Simulation summary

harmonic transition-state theory on optB88-vdW//rev-vdW-DF2 run on CH2CC* dissociation to CHCC* + H* at the (321) surface of molybdenum (remark: the same calculation in rev-vdW-DF2 missed its lab check on barriers) finished: log10(k_f/s⁻¹) at 200 °C = 8.1, log10(k_f/s⁻¹) at 300 °C = 8.9, log10(k_f/s⁻¹) at 400 °C = 9.5, log10 of the reverse reaction rate per site in s⁻¹ at unit coverages and 300 °C = 3.5
harmonic transition-state theory on RPBE//rev-vdW-DF2 run on conversion of C6H6* and O* to OH* and cyclic CCHCHCHCHCH* on iridium (111) finished: common logarithm of the rate constant of the forward reaction in s⁻¹ per site, at 200 °C and unit coverages = -5.3, common logarithm of the rate constant of the forward reaction in s⁻¹ per site, at 300 °C and unit coverages = -2.0, common logarithm of the rate constant of the forward reaction in s⁻¹ per site, at 400 °C and unit coverages = 0.4, log10 of the reverse reaction rate per site in s⁻¹ at unit coverages and 300 °C = 4.3
harmonic transition-state theory on optB88-vdW//rev-vdW-DF2 run on CCHCHCHCH(C)O* dissociation into CHCHCHC* and CCHO* on Ru(10-11) (remark: the same calculation in rev-vdW-DF2 missed its lab check on barriers) finished: log10(k_f/s⁻¹) at 200 °C = 9.2, log10(k_f/s⁻¹) at 300 °C = 9.9, log10(k_f/s⁻¹) at 400 °C = 10.5, log10 of the reverse reaction rate per site in s⁻¹ at unit coverages and 300 °C = 1.1
harmonic transition-state theory on RPBE//rev-vdW-DF2 run on the reaction RhO(Cp)* → Rh(Cp)* + O* on Rh(111) finished: log10(k_f/s⁻¹) at 200 °C = 12.0, log10(k_f/s⁻¹) at 300 °C = 12.1, log10(k_f/s⁻¹) at 400 °C = 12.3, log10 of the reverse reaction rate per site in s⁻¹ at unit coverages and 300 °C = 8.7
harmonic transition-state theory on RPBE//rev-vdW-DF2 run on HCOOH* dissociation into HCO* and OH* on Cu(111) (remark: the reactant is unbound in this method, so this means little) finished: log10(k_f/s⁻¹) at 200 °C = -5.5, log10(k_f/s⁻¹) at 300 °C = -2.5, log10(k_f/s⁻¹) at 400 °C = -0.4
harmonic transition-state theory on r2SCAN+rVV10//rev-vdW-DF2 run on dissociation of adsorbed SiH2Cl into SiH2* and Cl* on Si-terminated NiSi2(111) (remark: the same calculation in rev-vdW-DF2 missed its lab check on barriers) finished: log10(k_f/s⁻¹) at 200 °C = 4.1, log10(k_f/s⁻¹) at 300 °C = 5.5, log10(k_f/s⁻¹) at 400 °C = 6.5, log10 of the reverse reaction rate per site in s⁻¹ at unit coverages and 300 °C = 4.3
harmonic transition-state theory on r2SCAN+rVV10//rev-vdW-DF2 run on reaction MoHCp2* → MoH(Cp)* + (Cp)* on Si-terminated hexagonal MoSi2(10-11) (remark: the same calculation in rev-vdW-DF2 missed its lab check on barriers; the surface itself rearranges; a stray imaginary mode, so a lower structure may lie near; no saddle was found on the path) finished: log10(k_f/s⁻¹) at 200 °C = 12.3, log10(k_f/s⁻¹) at 300 °C = 12.7, log10(k_f/s⁻¹) at 400 °C = 13.1
harmonic transition-state theory on optB88-vdW//rev-vdW-DF2 run on reaction TiCpCl3* + Al* → TiCpCl2* + AlCl* on Al-terminated γ-TiAl(110) (remark: the same calculation in rev-vdW-DF2 missed its lab check on barriers) finished: common logarithm of the rate constant of the forward reaction in s⁻¹ per site, at 200 °C and unit coverages = 10.1, common logarithm of the rate constant of the forward reaction in s⁻¹ per site, at 300 °C and unit coverages = 10.5, common logarithm of the rate constant of the forward reaction in s⁻¹ per site, at 400 °C and unit coverages = 10.8, log10 of the reverse reaction rate per site in s⁻¹ at unit coverages and 300 °C = -2.4